First-principles data

Compound  Symmetry  Functional  Remark  Phonon-limited electron mean free path at 295 K along the a axis, calculated as ρλ divided by the phonon-limited resistivity [nm]  EMFP at 295 K, ∥ b (ρλ product / phonon-limited resistivity) [nm]  EMFP at 295 K, ∥ c (ρλ product / phonon-limited resistivity) [nm]  a-axis electron mean free path at 295 K (current-weighted average) [nm]  b-axis electron mean free path at 295 K (current-weighted average) [nm]  Current-weighted average electronic mean free path in the c direction at 295 K [nm]
orthorhombic Nb₃B₄  Immm, #71  r²SCAN + spin-orbit coupling + Boltzmann transport  the same calculation in r2SCAN missed its lab check  11.0  10.4  11.0  11.7  11.3  11.7
orthorhombic AlLuSi  Cmcm, #63  RPBE + Boltzmann transport  the same calculation in r2SCAN missed its lab check  10.8  10.6  13.8  12.3  11.2  16.0